[DFT-r2SCAN] triclinic Zn6S2Te3Se (space group P1, triclinic): calculated minimum vertical band gap = 1.727 eV
[DFT-HSE06] cubic sodium metatantalate: calculated minimum vertical band gap = 4.560 eV, G_H = 124.1 GPa, E_VRH = 312.8 GPa, stiffness matrix element C11 = 490.3 GPa, stiffness matrix element C12 = 80.71 GPa, stiffness matrix element C44 = 87.67 GPa; vs lab value: NaTaO3 (orthorhombic, Pnma): band gap = 4.1 eV (direct)
[rev-vdW-DF2] monoclinic C2I4O2Pt2 (space group C2/c, monoclinic), biaxially strained by -1.6% in the (010) plane: calculated minimum vertical band gap = 1.577 eV
[rVV10] urea phase IV (CH4N2O), at p = 2 GPa: calculated minimum vertical band gap = 5.344 eV